DFT results

Q: What does r2SCAN+rVV10 on rescaled rev-vdW-DF2 geometries give for a single W-for-Mo substitution in the uppermost atomic plane of Mo(111) (remark: the same calculation in rev-vdW-DF2 missed its lab check on pure metals)?
A: The substitution energy (W taken from solid W, Mo returned to solid Mo) is 0.48 eV and the segregation energy (from the like site 5.2 Å deep, negative if this site is favored) is 0.45 eV.